La2Pt4Ga3Si (P-4m2), neutral La antisite on the Ga site (4-fold site), 30-atom cell / DFT (PBEsol) / density of states N(E) averaged over approximately E_F ± 0.4 eV: 0.573 states/eV per atom